crystal & symmetry & expt. & functional & result \\
\hline
Ag2CuF6 & P21/c & - & PBE0 & magnetization M 0.00 μ_B/atom \\
Cs₃Tl₂Pb₄ & #71 & - & r2SCAN & magnetization M 0.00 μ_B/atom \\
YAP (yttrium orthoaluminate) & - & density 5.35 g/cm³ (perovskite, from unit-cell volume) & r2SCAN & mass density 5.35 g/cm3; E_compound − E_competing phases -2 meV per atom; cohesive energy of the solid 6.88 eV/atom \\
Fe₄Mo₂O₉ & #2 & - & r2SCAN+U & stabilisation energy of the lowest-energy order found (collinear or non-collinear) with respect to the candidate's own magnetic order 0.9 meV per magnetic atom; noncollinear stabilization energy with the crystal structure held fixed 0.6 meV per magnetic atom; angle between the nearest non-collinear spins 162 degrees; noncollinear stabilization energy relative to the most stable collinear configuration 0.9 meV per magnetic atom; energy gain of the most stable spin configuration, collinear or otherwise, over ferromagnetic alignment 270 meV per magnetic atom; μ₀M (noncollinearity allowed) 0.00 T \\